amorphous In-Ga-Zn oxide (In:Ga:Zn = 3:2:1), O atom (bonded to 3 In and 1 Zn; 3.72 Å from the defect) at an O vacancy (charge 0; the missing O was bonded to 2 In and 1 Ga; nearest metals In at 1.5 Å, In at 1.8 Å, Ga at 2.2 Å, In at 3.6 Å and Ga at 3.7 Å) / LAK on r2SCAN geometries (remark: such values missed their lab check; a learned potential made the glass; the structure isn't a minimum in HSE06) / quadrupole coupling C_Q of ¹⁷O: 3.23 MHz
[Cr(NO₃)(OH)(H₂O)₄]+ (solvent: water), octahedral, quartet, ligand bound by 1 O; ligand, in any protonation state: nitrate / ωB97M-V/SMD//B3LYP-D4 with 12 explicit outer waters / total intrinsic atomic orbital charge on the outer waters: 0.39 e
titanium replacing nickel at a Σ5 (210)[001] symmetrical tilt boundary in CsCl-structured NiAl, solute concentration per unit boundary area: 2.73 nm⁻² / LAK + Landauer transport (remark: the same calculation in r2SCAN missed its lab check on pure metals' clean boundaries; may not be converged) / specific resistance added to the clean boundary's: 0.637 fΩ m² / specific resistance: 1.49 fΩ m² / mean electron reflection probability: 60.1 % / Landauer conductance per area: 0.4041 ×10¹⁵ S/m²
SiO₂ on the (001) surface of Si₀.₇₅Ge₀.₂₅ constrained in plane to the silicon lattice, Si atom (bonded to 1 H at 1.47 Å, 2 O at 1.62 to 1.76 Å and 1 Si at 2.31 Å; bonded to the added H; 0.2 Å into the Si0.75Ge0.25 from the interface) at interstitial H (charge +1; 0.4 Å into the amorphous SiO2 from the interface) in a stack / r2SCAN ΔSCF on HSE06 geometries (remark: atoms' shifts narrowly missed their lab check; one small model of the interface; the alloy is an ordered stand-in; includes a wider rearrangement of the stack; the frozen core made Si's shifts 12% too large in test molecules) / core-level Si 2p binding-energy shift (relative to the same atom without the defect): 0.59 eV
the reaction H2O* → OH* + H* on Si-terminated tetragonal WSi2(112) precovered with 14.5 O per nm², 1.24 nm² cell / harmonic transition-state theory on optB88-vdW//rev-vdW-DF2 (remark: the same calculation in rev-vdW-DF2 missed its lab check on clean surfaces' barriers; the surface itself rearranges; the layer rearranges into a lower form than its reference; the layer rearranges into a higher form than its reference, and a lower one may exist; the layer has a lower arrangement that the search missed; may include a further rebuilding of the surface; only an estimate, as no saddle converged) / log10 of the backward rate constant in s⁻¹ (300 °C, per site at unit coverages): -9.7
pure-water hydrolysis of Si-O in Si(CH₂OH)(OH)₂-OSiH₃, a cluster model of a low-κ film or a silane monolayer, 3 additional explicit water molecules, pure water, associative mechanism / LC-ωPBE-D3(BJ)/SMD//B3LYP-D4 (remark: this method missed its lab check) / Gibbs energy of the reactant complex relative to the separated reactants (25 °C): 12.0 kJ/mol / Gibbs energy of the intermediate relative to the separated reactants (adduct, 25 °C): 80.0 kJ/mol / Gibbs energy of the product complex relative to the separated reactants (25 °C): 26.9 kJ/mol
hydroxylated α-Al₂O₃(0001) (15.3 bridging OH/nm²), band of the O-H stretch of OH bonded to two Al (one mode per cell) at the reacting site after the step O-SiMe3* + TiCl4 → O-TiCl3* + SiMe3Cl (earlier: SiMe3(NMe2) binds at O-H and loses NMe2 as HNMe2), 1.4 nm² supercell / rev-vdW-DF2 (remark: the product may have lower forms) / mean length of the stretching bonds: 0.970 Å
reaction RhO(Cp)* → Rh(Cp)* + O* on Rh(100) / harmonic transition-state theory on rev-vdW-DF2 (remark: this method missed its lab check on barriers; a bond is so stretched that an adsorbate may be little more than its pieces; the barrier may be far too high, as the path may not begin at the reactant's lowest pose) / log10 of the forward rate constant in s⁻¹ (200 °C): 5.4 / log10 of the forward rate constant in s⁻¹ (300 °C): 6.6 / log10 of the forward rate constant in s⁻¹ (400 °C): 7.5
titanium diboride (P6/mmm, hexagonal), chlorine trapped by the boron vacancy, Cl coordinated by 3 B and 6 Ti / r2SCAN / vibrational energy ħω of Cl in the fixed host (lowest of three modes): 35 meV / vibrational energy ħω of Cl in the fixed host (middle of three modes): 38 meV / vibrational energy ħω of Cl in the fixed host (highest of three modes): 38 meV
β-trisilicon tetranitride, hafnium substitutional on silicon neighboring a nitrogen vacancy defect (HfSi–VN), N site, CN = 3 (Si), d_avg = 1.73 Å, M = 0 μB (q = +1), 1 μB (q = 0) / DD-r2SCAN (remark: such values missed their lab check) / emission width at 0 K (electron capture at charge +1): 0.54 eV / emission width at 0 K (hole capture at charge 0): 0.52 eV
SnS-type monolayer of SnGeS₂ (Ge and S above, Sn and S below), relaxed from a polar start / r2SCAN+rVV10 (remark: not checked against measurements) / lattice constant along the armchair axis: 4.519 Å / lattice constant along the zigzag axis: 3.731 Å / thickness between its outer atomic planes: 2.79 Å / polar displacement of the metals along the armchair axis: 0.582 Å / in-plane 2D polarization: 457 pC/m / electrostatic potential step (vacuum above minus below): -0.442 V
hydroxylated (101) face of α-cristobalite SiO₂ with 4.9 OH nm⁻² present as single silanols, band of the antisymmetric deformation of CH3 bonded to Al (8 modes per cell) at the reacting site after the step O-SiMe3* + Al2Me6 → O-Al2Me5* + SiMe4 (earlier: SiMe3(NMe2) binds at O-H and loses NMe2 as HNMe2), 1.6 nm² supercell / r2SCAN+rVV10 (remark: such values missed their lab check in r2SCAN+rVV10; the product may have lower forms) / harmonic wavenumber (intensity-weighted mean): 1455 cm-1 / harmonic wavenumber with D in place of H: 1052 cm-1
aluminium nitride, aluminum interstitial (Alᵢ), charge 0, Cs symmetry, atom: the defect's Al, with 3 N and 6 Al as neighbours / r2SCAN / single-atom (Einstein) wavenumber (stiffest axis, with all other atoms held): 561 cm-1 / single-atom (Einstein) wavenumber (middle axis, with all other atoms held): 436 cm-1 / single-atom (Einstein) wavenumber (softest axis, with all other atoms held): 398 cm-1 / single-atom (Einstein) wavenumber (stiffest axis, with all other atoms held, 72-site cell, one k-point): 560 cm-1
Ir(cyclo[CCHCHCHCH])(cod) adsorbed on Ir(100), cod: 1,5-cyclooctadiene / rev-vdW-DF2 (remark: an adsorbate's ring lies on the surface, and has nearly left its metal) / shortest bond from adsorbate Ir to surface Ir: 2.63 Å / shortest bond from adsorbate C to surface Ir: 2.05 Å / longest Ir-C bond length within the adsorbate: 2.21 Å / longest C-C bond length within the adsorbate: 1.54 Å
bare m-HfO₂(1̄11) surface, one impact of a neutral 50 eV Kr atom, perpendicular impact on a slab at 0 K, lateral offsets of 0.80 Å from O lying 1.2 Å below the uppermost host atom and 1.59 Å from Hf lying 1.2 Å below it, depth negative above that atom / r2SCAN molecular dynamics (remark: one trajectory, not a mean) / gain in potential energy (at 534.1 fs): 16.27 eV
alpha-quartz germanium(IV) oxide (P3₁21, trigonal), nitrogen substitutional on oxygen (NO), total spin moment of 2 μB in the +1 charge state and 1 μB in the 0 charge state / HSE06 (remark: the same atoms are lower as another defect) / transition level above valence band (+1/0): 1.44 eV / transition level below conduction band (+1/0): 4.14 eV
gas-phase protolysis WH2Cp2 + CH3CH(CH3)OH → WH(CH3CH(CH3)O)Cp2 + H2 / ωB97X-D3(BJ) / W-O distance (new bond in the first product): 2.03 Å / W-O Mayer bond order (new bond in the first product): 0.84 / Hirshfeld charge on the W in the first product: 0.33 e / H-H distance (new bond in the second product): 0.76 Å / H-H Mayer bond order (new bond in the second product): 1.00
reaction Co(acac)3* → Co(CH3C(O)CHC(CH2)O)(acac)2* + H* on Si-terminated CoSi2(111) precovered with 16.1 Si per nm², 1.49 nm² cell, acac: acetylacetonate / harmonic transition-state theory on r2SCAN+rVV10//rev-vdW-DF2 (remark: the same calculation in rev-vdW-DF2 missed its lab check on clean surfaces' barriers; may be too fast, as any rise to the separated fragments isn't counted) / log10 of the forward rate constant in s⁻¹ (200 °C): -9.7 / log10 of the forward rate constant in s⁻¹ (300 °C): -5.7 / log10 of the forward rate constant in s⁻¹ (400 °C): -2.8 / log10 of the reaction probability per collision from the gas (300 °C): -7.9
one adsorbed antimony atom at a step with a triangular microfacet (B type) on the (111) surface of palladium / r2SCAN+rVV10 (remark: this method missed its lab check on barriers; the program warned about an electronic state; the slab's magnetism may be an artefact) / barrier for descending the step by a hop, from its upper edge: 0.822 eV / Ehrlich-Schwoebel barrier by a hop (descent saddle less terrace saddle): 0.871 eV
F in-diffusion at the Al-terminated (110) surface of γ-TiAl, indices of the four-atom cell, the most weakly bound atom of an adsorbed layer of 10.2 F atoms/nm² (7 per cell), with the others left on the surface, from its most stable site on the surface to that up to 2.15 Å deep / BEEF-vdW + harmonic transition-state theory on rescaled rev-vdW-DF2 geometries and vibrations (remark: not checked against measurements; a lower route may have been missed; rough, as the saddle is mainly a motion of other atoms) / log10 of the rate constant in s⁻¹ (200 °C): -14.5 / log10 of the rate constant in s⁻¹ (300 °C): -9.8 / log10 of the rate constant in s⁻¹ (400 °C): -6.5
interstitial H in amorphous In-Ti-O with an In/Ti atomic ratio of 5/1, independent structural model 4 with 155 atoms / r2SCAN (remark: a learned potential made the glass; not checked against measurements; the RPA puts such levels lower in energy) / transition level below conduction band (+1/-1, between each charge's most stable site, counting only the hydride at -1): -0.91 eV / transition level below conduction band (+1/-1, between each charge's most stable site): -0.56 eV
2H-MoTe2 (P63/mmc), interstitial Mn, in the growth that favours it most, with chemical potentials relative to the elements of -0.9 eV for Mn / r2SCAN+rVV10 with HSE06 band edges (remark: a lower state may be missing; the defect may not keep this charge in a larger cell; not checked against measurements) / formation energy with Fermi level at valence band top (charge +3): 2.33 eV
SiH3 adsorbed on Ni/Si-terminated NiSi(111) precovered with 7.8 Ni per nm², 1.16 nm² cell / optB88-vdW//rev-vdW-DF2 (remark: the same calculation in rev-vdW-DF2 missed its lab check on clean surfaces; an adsorbed state may be short-lived) / formation energy (against SiH4(g) and H2(g)): -1.54 eV / change in adsorption energy from the clean surface (positive if weaker): -0.66 eV
reaction SiH3CH3* → CH3* + SiH3* on Si-terminated PtSi(011) (axes b < a < c) precovered with 15.8 Si per nm², 1.58 nm² surface supercell / rev-vdW-DF2 (remark: not checked against measurements; the surface itself rearranges; the layer rearranges into a lower form than its reference; the search may have missed a lower arrangement of the layer) / reaction energy (each species adsorbed separately): -1.29 eV